PO* → O* + P* on the Si-terminated PtSi(011) surface (b < a < c setting) by rev-vdW-DF2 → O-P distance in the transition state (breaking bond) 2.48 Å, magnitude of the transition state's imaginary frequency (rigid slab) 207 cm-1, net Bader charge on the adsorbate in the transition state -1.48 e, zero-point correction to the forward barrier -0.03 eV
RuAl(110) (clean surface), surface Ru atom (bonded to 6 Al and 4 Ru, and to C and O of the adsorbate; 0.1 Å above the adsorbate-free surface's top heavy atom) beside intact adsorbed acetic acid, surface concentration Γ = 1.00 nm⁻² by PBEsol ΔSCF on r2SCAN+rVV10 geometries (remark: its lab check passed, but had no case like this) → core-level Ru 3d5/2 binding-energy shift (relative to the substrate's own line) 0.43 eV
amorphous InGaZnO_x (In/Ga/Zn molar ratio 2/1/2), Ga atom (bonded to 4 O; 2.76 Å from the defect) at an O vacancy holding two H (charge +2; as one H on metal and a hydroxyl; the missing O was bonded to 1 In, 1 Ga and 2 Zn; nearest metals Zn at 1.8 Å, Zn at 2.0 Å, Ga at 2.2 Å, In at 2.9 Å and Zn at 3.3 Å) by DFT-r2SCAN (remark: not checked against measurements; a learned potential made the glass; without the cell's charged background, about 0.2 eV higher per unit of positive charge; with the core hole its sign may differ) → initial-state Ga 1s binding-energy shift (relative to its element's mean in the defect-free film) 0.17 eV, initial-state Ga 1s binding-energy shift (relative to the same atom without the defect) 0.05 eV
single adsorbed Cu atom on Cu(100) surface-alloyed with Si to 25% of the top layer by RPBE (remark: not checked against measurements; the added element's arrangement is assumed) → hopping diffusion barrier in the easiest direction 0.746 eV, barrier for exchange with a surface atom 0.137 eV
InGaZnO₄ in the amorphous phase, Ga atom (neighbours O at 1.82, 1.84, 1.86 and 1.87 Å; nearest metal Zn at 2.98 Å; 1.94 Å from the defect) at an O vacancy (charge +2; the missing O was bonded to 1 In and 2 Ga; nearest metals Ga at 1.9 Å, Ga at 2.2 Å, In at 2.3 Å, Zn at 2.8 Å and Zn at 2.9 Å) by r2SCAN ΔSCF (remark: not checked against measurements; a learned potential made the glass; without the cell's charged background, about 0.2 eV higher per unit of positive charge) → core-level Ga 2p binding-energy shift (relative to its element's mean in the defect-free film) 0.14 eV
H_i in a-Ga-Zn-O (Ga:Zn = 1:2), q = 0, H–Zn = 1.72 Å, H–Ga = 1.95 Å, nearest O at 2.28 Å from H by DFT-r2SCAN (remark: a learned potential made the glass) → Bader charge of H -0.16 e
gas-phase reaction MgCp2(NMe3) → MgCp2 + NMe3 by ωB97M-V//PBE0-D3(BJ) (remark: not checked against measurements) → bond dissociation enthalpy at 298 K 22.6 kJ/mol, Gibbs energy of reaction at 298 K and 1 bar -23 kJ/mol, Gibbs energy of reaction at 500 K and 1 bar -55 kJ/mol, Gibbs energy of reaction at 700 K and 1 bar -86 kJ/mol
the reaction CHCHCHC* → CHCHC* + CH* on Ru/Si-terminated CsCl-type RuSi(110) by harmonic transition-state theory on r2SCAN+rVV10//rev-vdW-DF2 (remark: the same calculation in rev-vdW-DF2 missed its lab check on barriers) → log10 of the forward rate constant in s⁻¹ (200 °C) -3.2, log10 of the forward rate constant in s⁻¹ (300 °C) -0.3, log10 of the forward rate constant in s⁻¹ (400 °C) 1.7, log10 of the backward rate constant in s⁻¹ (300 °C, per site at unit coverages) 2.5
Mo(110), with half a layer of O in threefold hollows (2×1), C atom (bonded to O and 2 C) of intact adsorbed acetone, coverage 0.89 per nm² by RPBE ΔSCF on r2SCAN+rVV10 geometries (remark: not checked against measurements) → core-level C 1s binding-energy shift (relative to C bonded to O and 2 C in gaseous acetone, after adding the adsorbate-free surface's work function) -3.16 eV
aqueous cleavage of the Si-O bond of Si(OH)2-O in the ring Si(OH)2O(SiH2O)3 (a cluster model of SiO2) by HF2⁻, associative attack at 1 molar etchant, with 3 more water molecules included explicitly by LC-ωPBE-D3(BJ)/SMD//B3LYP-D4 (remark: this method missed its lab check) → Gibbs energy of the reactant complex relative to the separated reactants (25 °C) 15.4 kJ/mol, Gibbs energy of the first transition state relative to the separated reactants (Si-F forms, 25 °C) 49.8 kJ/mol, Gibbs energy of the intermediate relative to the separated reactants (adduct, 25 °C) 34.5 kJ/mol, Gibbs energy of the second transition state relative to the separated reactants (Si-O breaks and H transfer, 25 °C) 42.7 kJ/mol, Gibbs energy of the product complex relative to the separated reactants (25 °C) 22.7 kJ/mol
interstitial H at the coincidence interface of Pnma NiSi(010) with two sheets of graphene, most stable interstitial site, one solute atom per 1.13 nm², matched at 4:21 surface cells, rotated by 12.6°, graphene strained by 2.4% and 1% by r2SCAN+rVV10 (remark: not checked against measurements; an idealized interface, with no sites tried inside the graphene) → segregation energy from an interstitial site in bulk NiSi (negative if bound) -1.59 eV
bare W(110) versus amorphous Si₃N₄ with surface densities of 4.3 nm⁻² NH₂ and 4.3 nm⁻² NH, initial uptake of HfCl4 after the inhibitor N,N-dimethylaniline (100 Pa; a full layer wherever it stays), precursor supplied at 10 Pa by transition-state theory on r2SCAN+rVV10 (no better than guessing on published processes) (remark: this method missed its lab check on sticking probabilities; first steps on ideal surfaces, not a film's selectivity; one patch of a glass that a learned potential made; the limits are for a further step that takes 1 s or no time; the slab has a lower form; this approach missed its lab check on selectivity; uptake on Si3N4 may be too high; uptake on W(110) may be too low) → lower limit of log10 of the uptake rate on W(110) over that on Si3N4 (150 °C) -7.2, lower limit of log10 of the uptake rate on W(110) over that on Si3N4 (250 °C) -9.2, lower limit of log10 of the uptake rate on W(110) over that on Si3N4 (350 °C) -10.6, upper limit of log10 of the uptake rate on W(110) over that on Si3N4 (150 °C) 0.0, upper limit of log10 of the uptake rate on W(110) over that on Si3N4 (250 °C) 0.0, upper limit of log10 of the uptake rate on W(110) over that on Si3N4 (350 °C) 0.0